Formula, Symmetry, Case, Method, Remark, Result
tetradecafluoropentacene, No. 12, under an applied pressure of 2 GPa, PET-OMAD-S+D3(BJ) (machine-learned potential), without LO-TO splitting, highest Γ-point phonon frequency 2256 1/cm
Ta3Co2, No. 139, -, MACE-MPA-0 (machine-learned potential), -, elastic constant C44 72.03 GPa; ν_VRH 0.345; polycrystalline longitudinal elastic wave velocity v_l 4.482 km/s; v_t (polycrystal) 2.181 km/s; Debye temperature derived from elastic moduli 295.1 K
Lu2Br5, No. 11, under uniaxial strain of +1.5% in the [010] direction, rVV10, -, volume per atom 28.7 Å^3/atom
Mg2CdSnSe4, No. 5, -, PBEsol, -, DOS within ~0.4 eV of E_F 0.092 states/eV per atom; energy relative to the Pmm2 ordering 2.916 meV per atom
Hf3RhMn2Al3, P-62m, -, r2SCAN, -, v_t (polycrystal) 2.191 km/s; Debye temperature derived from elastic moduli 285.9 K
alpha-Ti, P63/mmc, -, HSEsol, -, average Fermi velocity 4.695 10⁵ m/s
UBiTe, No. 129, +1% biaxial strain parallel to (001), PBEsol, -, DOS within ~0.2 eV of E_F 2.547 states/eV per atom; spin polarization near the Fermi level 89.76 %; largest on-site spin moment 2.515 μB; strain-induced change in total energy 3.207 meV per atom; average in-plane stress (tensile positive) 1.698 GPa
GaAl6BN8, No. 156, using the InAl6BN8 cell parameters, SCAN, -, calculated min. direct gap 3.809 eV
Sb8Se5STe6, No. 8, under uniaxial strain of +3% in the [100] direction, rev-vdW-DF2, -, electron band mass 0.15 mₑ
Ta2O5, C2/m, -0.75% biaxial strain in the (010) plane, HSE06, -, longest Ta–neighbour distance in the first coordination sphere 2.059 Å
MoZr2N, No. 71, -, r2SCAN, -, volumetric mass density 7.238 g/cm³; average nearest-neighbour interatomic distance 2.139 Å; cell length a 3.343 Å; b lattice parameter 3.984 Å; c 10.07 Å; average nearest-neighbor distance at the 2-coordinate Mo site 1.992 Å
MnFeCoNi, R3m, +3% biaxial strain in the (0001) plane, PBEsol, -, ε_⊥ (normal to the (0001) plane) -1.346 %
Ag2InSbSe4, No. 67, -, r2SCAN, -, cell length a 8.063 Å; b lattice parameter 11.38 Å; c 8.081 Å; volumetric mass density 6.882 g/cm³; average nearest-neighbour interatomic distance 2.786 Å
Lu3ZnN, No. 123, -, PBEsol, -, heat of formation -0.81 eV per atom
TiNb3Pd12, No. 164, -, r2SCAN, -, volumetric mass density 10.96 g/cm³; average nearest-neighbour interatomic distance 2.757 Å; cell length a 5.523 Å; c 9.198 Å; average nearest-neighbor distance at the 12-coordinate Nb site 2.781 Å
Nb2MoGe2Si4, C2, at 6 GPa, r2SCAN, -, calculated bandgap energy 0.00 eV